Calculated properties

## bare molybdenum(110), MoCl5 adsorbed on a full inhibitor layer of ethanethiol (bound by EtSH → C2H5S* + ½ H2; 5.9 per nm²), slab cell with a surface area of 1.54 nm²
r2SCAN+rVV10 results
remark: the adsorbed precursor is ionized, so this holds only at about one per cell
shortest distance from the molecule's Mo to an inhibitor's H: 2.83 Å
height of the precursor's Mo above the undisturbed layer's top heavy atom: 2.5 Å
net Bader charge of the adsorbed molecule: -0.91 e

## bare Co(0001), MoO2Cl2 adsorbed on a full inhibitor layer of butanethiol (bound by BuSH → C4H9S* + ½ H2; 6.1 per nm²), 1.47 nm² cell
r2SCAN+rVV10 results
shortest distance from the molecule's Mo to an inhibitor's H: 3.18 Å
height of the precursor's Mo above the undisturbed layer's top heavy atom: 3.1 Å
net Bader charge of the adsorbed molecule: -0.33 e

## Si(100)(2×1) saturated with one OH/H pair per dimer (all OH on one side of the row), MoO2Cl2 adsorbed on a full inhibitor layer of (dimethylamino)trimethylsilane (bound by SiMe3(NMe2) + H* → SiC3H9* + C2H7N; 3.4 per nm²), slab cell with a surface area of 1.18 nm²
r2SCAN+rVV10 results
shortest distance from the molecule's Mo to an inhibitor's H: 3.25 Å
height of the precursor's Mo above the undisturbed layer's top heavy atom: 2.1 Å

## bare W(110), MoOF4 adsorbed on a full inhibitor layer of acetylacetone (enol) (bound by Hacac → C5H7O2* + ½ H2; 2.7 per nm²), 1.48 nm² cell
r2SCAN+rVV10 results
remark: the adsorbed precursor is ionized, so this holds only at about one per cell
shortest distance from the molecule's Mo to an inhibitor's H: 2.81 Å
height of the precursor's Mo above the undisturbed layer's top heavy atom: 2.3 Å
net Bader charge of the adsorbed molecule: -0.65 e